{"formula": "InCr3Se6", "sg": "R-3", "xc": "DFT (r2SCAN)", "average volume per atom [Å³ per atom]": 22.1}
{"formula": "LaPo (lanthanum polonide)", "sg": "Fm-3m", "xc": "r2SCAN+rVV10", "average volume per atom [Å³ per atom]": 36.1}